1T-tin(IV) selenide was studied in GW (G₀W₀@PBE), where its calculated lowest direct band-gap energy E_dir equals 1.331 eV. In the lab, SnSe2 (P-3m1) shows a smallest direct gap of 1.62 eV (CdI2 type, single crystal, 300 K, forbidden direct transitions, optical absorption edge).